Computed values

Formula  Case  Functional  Remark  E_des of the gaseous product [eV]
SiO2(101) (α-cristobalite, 4.9 Cl/nm²)  etch step (*O)3SiCl + HF(g) + NH3(g) → (*O)2SiClF + *OH + NH3(g) (HF breaking the Si-O back bond, with NH3 as the proton's relay), 1.63 nm² cell  rev-vdW-DF2//r2SCAN+rVV10  not checked against measurements; a better way to the gas may need less  0.63